DFT results

AmVSi₂O₇ (space group C2)
functional: r²SCAN+U
net spin moment: 0.7 μB per atom